Crystal; System; Method; Remark; Ru 3d5/2 binding energy (referenced to the Fermi level, calibrated to one measured line) [eV]; Ruthenium 3d5/2 core-electron binding energy shift (ΔCEBE) from the same level in the substrate [eV]; Ru 3d5/2 initial-state shift vs. the substrate line [eV]; Final-state term of ΔEB(Ru 3d5/2) relative to the substrate peak [eV]
Ru(0001) surface with a 1/4 ML p(2×2) oxygen adlayer in hcp hollow sites; "surface Ru atom (bonded to O and 9 Ru, and to N of the adsorbate; 1.1 Å below the adsorbate-free surface's top heavy atom) beside the adsorbed product of the step SiMe3(NMe2) → SiMe3* + NMe2*, coverage = 0.99/nm2"; r2SCAN ΔSCF on r2SCAN+rVV10 geometries; "its lab check passed, but had no case like this; the product may have lower forms"; 280.24; 0.25; 0.25; 0.00